Simulation summary

monoclinic HfO2 (P21/c), Ti on Hf's site next to Zr on Hf's site, charge +1, spin 1/2, about C1 symmetry, nucleus: O with 1 Ti at 1.88 Å and 2 Hf at 2.16 to 2.21 Å, 2.59 Å from the atom with the most spin by DD-PBE0 on HSE06 geometries => ¹⁷O A_iso -14.4 MHz, electron–nuclear dipolar coupling constant T for ¹⁷O (A∥ = A_iso + 2T) -15.8 MHz, ¹⁷O quadrupolar coupling constant C_Q -2.05 MHz, atomic spin population (Voronoi partitioning) 0.095 electrons